Computed values

crystal, symmetry, system, observed, method, remark, result
low quartz (silica), -, F–As complex (F_O–As_Si), -, DFT-r2SCAN, -, binding energy (positive if they attract) (As_Si(+1) + F_O(+1) → As_Si–F_O(+2)) -1.04 eV; binding energy (positive if they attract) (As_Si(-1) + F_O(+1) → As_Si–F_O(0)) 4.10 eV; binding energy (positive if they attract) (As_Si(-1) + F_O(-1) → As_Si–F_O(-2)) 0.59 eV
B2 NiMn, "Pm-3m, cubic", "neutral Mn vacancy (V_Mn), Mn-rich", -, DFT-r2SCAN, -, defect formation energy 2.07 eV
CrScO4, "I41/amd, tetragonal", -, -, DFT-r2SCAN, -, net moment 0.17 μB/atom
4H-silicon carbide, -, Sc incorporated on the Si sublattice (Sc_Si), "SiC (6H, P63mc): defect level above the valence band 0.55 eV (for Sc, acceptor, thermal ionisation energy, one of two values, Hall or admittance spectroscopy)", DFT-r2SCAN, -, transition level above valence band (0/-1) 0.23 eV
t-zirconia, -, "interstitial H atom (H_i), Δμ at the growth limit of lowest defect ΔH_f", -, r2SCAN with HSE06 band edges, -, formation energy with Fermi level at valence band top (charge +1) -1.63 eV; formation energy with Fermi level at valence band top (charge -1) 6.37 eV
hafnium oxide, "Pca21, orthorhombic", Zr incorporated on the Hf sublattice (Zr_Hf), -, DFT-HSE06, -, transition level above valence band (0/-1) 5.67 eV; transition level below conduction band (0/-1) 0.41 eV
Zr3O3N2, "Cm, monoclinic", "Al incorporated on the Zr sublattice (Al_Zr), site at 0.72 0 0.87, multiplicity 2, Wyckoff letter a", -, DD-RSH-CAM, further charges may be stable, transition level above valence band (0/-1) 0.97 eV; transition level below conduction band (0/-1) 3.62 eV
CdMg2O3, "P-3m1, trigonal", Li incorporated on the Cd sublattice (Li_Cd), -, r2SCAN with HSE06 band edges, -, transition level above valence band (0/-1) 0.68 eV; transition level below conduction band (0/-1) 2.96 eV
Pd2DySi2, "I4/mmm, tetragonal", "(103)-oriented surface, terminated by Pd over Si", -, DFT-r2SCAN, -, tensile surface stress averaged over directions 1.1 N/m
CaV2O6, C2/m, Mo on V's site, -, r2SCAN with HSE06 band edges, -, emission width at 300 K (hole capture at charge 0) 0.51 eV
alpha-diniobium carbide, "Pnma, orthorhombic", "(001)-oriented surface, terminated by half a plane of Nb over C, C and 4 Nb", -, DFT-r2SCAN, -, surface energy 3.21 J/m2
Al2CuAgSe4, "I-42m, tetragonal", "Cu-on-Al antisite defect (Cu_Al), Δμ at the growth limit of lowest defect ΔH_f", -, r2SCAN with HSE06 band edges, further charges may be stable, formation energy with Fermi level at valence band top (charge 0) 0.80 eV; formation energy with Fermi level at valence band top (charge -2) 2.24 eV
AlAg2BS4, "I-4, tetragonal", S vacancy (V_S), -, r2SCAN with HSE06 band edges, further charges may be stable, unpaired electrons (charge +2) 0.00; unpaired electrons (charge 0) 0.00; unpaired electrons (charge -1) 1
LaMg2NbN4, Pmn21, Eu on La's site, -, DFT-HSE06, -, transition level above valence band (0/-1) 2.27 eV; transition level below conduction band (0/-1) 1.24 eV
Ga7Te10, "R32, rhombohedral", "(11-20)-oriented surface, terminated by Te over 2 Te, from the bulk band edges", -, DFT-HSE06, -, electron affinity 3.73 eV
ordered In0.25Ga0.75N, "P3m1, trigonal", "In vacancy (V_In), at the chemical potentials of the host's decomposition phases", -, r2SCAN with HSE06 band edges, further charges may be stable, formation energy with Fermi level in mid gap 3.47 eV